Calculated properties

[optB88-vdW//rev-vdW-DF2] SiHI3/Cu(111) (remark: the same calculation in rev-vdW-DF2 missed its lab check on binding energies; some starts fell apart, so it may be short-lived): Gibbs adsorption energy within the harmonic approximation at 200 °C and 10 Pa = 0.35 eV, Gibbs adsorption energy within the harmonic approximation at 300 °C and 10 Pa = 0.60 eV, Gibbs adsorption energy within the harmonic approximation at 400 °C and 10 Pa = 0.85 eV
[LAK ΔSCF on r²SCAN geometries] non-crystalline In–Ga–Zn oxide with [In]:[Ga]:[Zn] = 2:3:1, O atom (neighbours Ga at 1.90 Å (which has 5 O), Ga at 1.99 Å (5 O), In at 2.22 Å (6 O), In at 2.37 Å (6 O)), quenched, defect-free, sample ID 2 (remark: not checked against measurements; a learned potential made the glass): ΔBE(O 1s) relative to the O mean in the defect-free film = 0.56 eV
[PBEsol ΔSCF on r²SCAN+rVV10 geometries] amorphous SiO2 with 4.1 OH per nm², C atom (in C4H12N, which has no bond to the surface; bonded to 3 H and C; one of 3 alike) of reacted tBuNH2 (turned into C4H12N (with H from the slab, with no bond to the surface)), coverage 0.69 per nm² (remark: not checked against measurements; one small patch, and a learned potential made the glass; the surface is metastable, as it has a lower form; other products may be lower): core-level C 1s binding-energy shift (relative to C bonded to 3 H and C in gaseous tBuNH2) = 0.34 eV
[HSE06 on r²SCAN geometries] amorphous InGaZnO4 (cooled at 270 K/ps), O atom (bonded to 1 Ga and 3 Zn; 2.65 Å from the defect) at an O vacancy (charge +2; the missing O was bonded to 1 In, 1 Ga and 2 Zn; nearest metals In at 2.4 Å, Zn at 2.4 Å, Ga at 2.6 Å, Zn at 3.0 Å and Zn at 3.2 Å) (remark: such values missed their lab check; a learned potential made the glass): oxygen-17 quadrupolar coupling C_Q = 2.15 MHz
[DFT (r2SCAN)] amorphous Ga-Zn-O with Ga:Zn = 1:1, Ga atom (bonded to 4 O at 1.81 to 1.91 Å), quenched, defect-free, sample ID 1 (remark: such values missed their lab check; a learned potential made the glass): nuclear quadrupole coupling constant C_Q of ⁷¹Ga = 20.1 MHz, quadrupole asymmetry parameter η = 0.69
[PBE0-D3(BJ)/SMD//B3LYP-D4 with no outer waters] the aqueous conversion of [B(OH)4]⁻ (tetrahedral, singlet) to [BO(OH)2]⁻ (trigonal planar, singlet), balanced by liquid water (remark: not checked against measurements): standard-state Gibbs free energy change (25 °C) = 8.3 kJ mol⁻¹
[ωB97M-V//PBE0-D3(BJ)] the gas-phase reaction [Mg(SiH3)2]2 → 2 Mg(SiH3)2 (remark: not checked against measurements): enthalpy change of dissociation at 298 K = 91.3 kJ mol⁻¹, reaction Gibbs free energy at 298 K and 1 bar = 37 kJ mol⁻¹, reaction Gibbs free energy at 500 K and 1 bar = -1 kJ mol⁻¹, reaction Gibbs free energy at 700 K and 1 bar = -37 kJ mol⁻¹
[r²SCAN+rVV10//rev-vdW-DF2] PtSi (Pnma), (201) surface, outer planes as cut: Si/Pt/PtSi/PtSi at depths of 0.0/0.3/0.6/1.7 Å, axes: 5.7 × 3.6 × 6.0 Å (remark: not checked against measurements): workfunction = 5.05 eV [experiment: PtSi (Pnma): work function = 5.4 eV (300 K)]
[DFT (r2SCAN)] amorphous In-Ga-Zn oxide (In:Ga:Zn = 2:2:1), O atom (bonded to 2 In and 1 Ga; to 2 In and 2 Ga without the defect; 2.96 Å from the defect) at interstitial H (charge +1; as a hydroxyl; nearest metals In at 2.4 Å, In at 2.6 Å, Ga at 2.7 Å, In at 3.1 Å and In at 3.3 Å) (remark: such values missed their lab check; a learned potential made the glass; includes a lasting rearrangement of the glass): oxygen-17 quadrupolar coupling C_Q = -4.39 MHz, quadrupole asymmetry parameter η = 0.78
[r²SCAN ΔSCF] In2O3 in the amorphous state, O atom (neighbours In at 2.06 Å (which has 5 O), In at 2.26 Å (6 O), In at 2.33 Å (6 O), In at 2.37 Å (6 O)), quenched, defect-free, sample ID 3 (remark: not checked against measurements; a learned potential made the glass): ΔBE(O 1s) relative to the O mean in the defect-free film = -0.01 eV
[a mean-field microkinetic model on rev-vdW-DF2 (worse than guessing on published processes)] RhF6/SiH4 thermal ALD process for RhSi on Si-terminated RhSi(011) (MnP type, b < a < c setting), doses: 10 Pa for 2 s then 100 Pa for 10 s, with 5 s purges (remark: this model missed its lab check; some by-products' volatility is assumed; saturation is unsure, as dense layers rebuild the surface; self-limited growth; the amount may depend on the film's assumed reach; the outcome rests on a by-product's vapour pressure, which is very unsure): net Rh atom uptake per ALD cycle at 100 °C = 5.3 atoms/nm², net Si atom uptake per ALD cycle at 100 °C = 6.6 atoms/nm²
[dielectric-dependent range-separated hybrid r²SCAN] SH on P's site in free-standing monolayer phosphorene: favored charge state with the Fermi energy at the gap centre = 0.00 e, only stable defect charge = 0.00 e